formula & system & method & remark & solute segregation energy, referenced to a substitutional site in bulk Cu (negative values favour segregation) [eV] \\
\hline
Ti at the Σ11 (332)[1$\bar{1}$0] symmetric tilt grain boundary of fcc Cu & substitutional at a Cu site 3.6 Å from the GB plane, one solute per 1.20 nm² & r²SCAN & this method missed its lab check & -0.12 \\